Simulation summary

1. InAlP₂ [P4̄m2, no. 115], interstitial C: DD-RSH-CAM (remark: a lower state may be missing; this method missed its lab check on levels) zero phonon line (hole capture at charge 0) 1.21 eV, relaxation energy (hole capture at charge 0) 1.01 eV
2. MgZn7Se8 [F-43m], interstitial W, an ordered alloy: r2SCAN with HSE06 band edges (remark: a lower state may be missing) zero phonon line (hole capture at charge +1) 1.52 eV, relaxation energy (hole capture at charge +1) 0.28 eV, mean phonon energy (hole capture at charge +1) 24 meV, lower bound on the Huang Rhys factor (hole capture at charge +1) 11.7, classical barrier to nonradiative capture (hole capture at charge +1) 1.41 eV, emission width at 300 K (hole capture at charge +1) 0.29 eV